Computed values

When a calcium-for-carbon substitution in β-SiC (charge state +3, 1 unpaired electron, off-center Ca, free-carrier scattering neglected, defect concentration 1×10²⁰ cm⁻³) is calculated with HSE06 (partly with r²SCAN force constants) + T-matrix and Boltzmann transport (remark: the same calculation in r2SCAN missed its lab check on dopants that give free carriers; the defect's scattering is probably a little low; leaves out scattering by the defect's spin or reorientation; may not be converged in the phonon mesh; from a small supercell, whose images affect the defect strongly), the phonon heat conductivity at a temperature of 200 K is 206 W/m·K, the phonon heat conductivity at a temperature of 400 K is 137 W/m·K and the phonon heat conductivity at a temperature of 600 K is 106 W/m·K.